Task: estimate the r2SCAN+rVV10 result for the point defect Taᵢ in 3R-MoS₂ (remark: this charge state isn't settled).
Answer: Ta–S nearest-neighbour bond length for charge +2 2.38 Å

Q: What does HSE06 give for Ta on Mo's site in free-standing monolayer MoSSe (Janus 2H) (remark: such sites, shapes and spins missed their lab check)?
A: The d(Ta–S) to the nearest neighbour at q = -1 is 2.43 Å and the QB(Ta) at q = -1 is 1.78 e.

Q: What does r2SCAN+rVV10 give for the point defect Taᵢ in 2H-WS₂?
A: The Ta–S nearest-neighbour bond length for charge +2 is 2.48 Å and the Ta–S nearest-neighbour bond length for charge -1 is 2.28 Å.

Q: What does r2SCAN+rVV10 give for the point defect Taᵢ in 1T-HfS₂?
A: The Ta–S nearest-neighbour bond length for charge +5 is 2.45 Å, the Ta–S nearest-neighbour bond length for charge +4 is 2.47 Å, the Ta–S nearest-neighbour bond length for charge +2 is 2.51 Å, the Ta–S nearest-neighbour bond length for charge +1 is 2.52 Å and the Ta–S nearest-neighbour bond length for charge 0 is 2.52 Å.